Computed values

| Compound | Case | Method | Remark | Bader partial charge of phosphorus [e] | Volume of the Bader basin of P [Å3] | P magnetic moment [Bohr magnetons] | Distance between P and the closest atom [Å] |
|---|---|---|---|---|---|---|---|
| P on Cu's site in amorphous Cu50Ta50 | mean over sites | r2SCAN | a learned potential made the glass | -1.22 | 16.4 | 0 | 2.30 |